Calculated properties

- reaction MoCp2* → Mo(cyclo[CCHCHCHCH])(Cp)* + H* on Mo(111): harmonic transition-state theory on rev-vdW-DF2 (remark: this method missed its lab check on barriers; an adsorbate's ring lies on the surface, and has nearly left its metal) base-10 logarithm of the per-site reverse rate constant in s⁻¹ at 300 °C and unit coverages 4.2
- short-circuited metal-insulator-metal stack of hexagonal wurtzite GaN(0001) with SrO-terminated SrNbO3(001) on both sides, 8 cation planes thick, cubic perovskite SrNbO3 strained to fit the film, abrupt single-domain model: RPBE on r2SCAN+rVV10 geometries (remark: not checked against measurements; an electrode reconstructed; carriers spilled into the film in r2SCAN+rVV10, so barriers and fields reflect a pinned band edge, not the interface) through-thickness electric field in the film (positive along P, negative against it) -14.5 MV/cm
- a shorted capacitor of polar (Pca21) Hf0.5Zr0.5O2 (001) between N-ended TiN(111) electrodes, 8 cation planes thick, ordered alloy, rock-salt TiN strained to fit the film, abrupt single-domain model, polarization counted from cubic fluorite, with 1/2 H added for each outermost cation at its top interface, polarized toward the top interface, at the interface that the polarization points toward: r2SCAN+rVV10 (remark: not checked against measurements; an electrode reconstructed; the film reconstructed here) areal density of Zr(film)–N(electrode) contacts 5.0 per nm², shortest distance from a film zirconium atom to an electrode nitrogen atom 2.23 Å, average length of interfacial contacts between Zr atoms of the film and N atoms of the electrode 2.41 Å, areal density of Zr(film)–Ti(electrode) contacts 11.4 per nm², shortest distance from a film zirconium atom to an electrode titanium atom 3.36 Å, average length of interfacial contacts between Zr atoms of the film and Ti atoms of the electrode 3.61 Å
- short-circuited Pt(001)/KNbO3(001)/Pt(001) capacitor with a tetragonal P4mm film, 16 cation planes thick, ending in NbO2 below and KO above, fcc Pt strained to fit the film, abrupt single-domain model, polarized toward the top interface: PBEsol on r2SCAN+rVV10 geometries (remark: not checked against measurements; a band edge is near the Fermi level in r2SCAN+rVV10, so carriers may spill into the film) through-thickness electric field in the film (positive along P, negative against it) -0.1 MV/cm